Calculated properties

PBEsol gives orthorhombic SnWO4 (+3% [001]/[100] shear strain) a CBM effective mass of 1.54 m₀.